Hf2Zr16Zn3N3 (P-1), far pair by r2SCAN -> shortest distance between the two Hf atoms 4.447 Å